ferroelectric o-phase (Pca21) HfO2 (001) layer between two grounded Au (111) contacts, 8-cation-layer monodomain film, abrupt interfaces, face-centered cubic gold strained to match, cubic fluorite as the polarization reference
functional: PBEsol with a finer k-mesh on r²SCAN+rVV10 geometries
remark: the same calculation in HSE06 missed its lab check; an electrode reconstructed
p-type SBH (polarization into the interface): 1.46 eV